First-principles data

bare Ru(0001), intact adsorbed CH3, coverage 0.99 per nm² / r2SCAN on r2SCAN+rVV10 geometries / Φ_(surface+adsorbate) 4.69 eV